Computed values

Crystal; Space group; System; measured; Method; Theoretical band-gap energy [eV]
Cs₃H₂F; P3̄m1; -; -; HSE06 hybrid DFT; 3.81
HgAlNO; Pmma; -; -; HSE06 hybrid DFT; 3.24
SrCaZr₃O₈; Cm; -; -; r2SCAN meta-GGA; 4.37
C16H4Cl4N4; P-1; -; -; r2SCAN50; 4.36
BaZrS₄; C2/c; -; -; AM05; 1.79
U₃Si; I4/mmm; initial space group C2/m; U3Si (phase not stated): band gap = 0 eV (metallic, no gap); HSE06 hybrid DFT; 0.00
RuIrO₄; Pmn2₁; biaxially strained by -1.2% in the (001) plane; -; r2SCAN meta-GGA; 0.00
C₄H₅N₃O₂; P1; -1% axial strain in the [010] direction; -; HSE06+D3; 3.36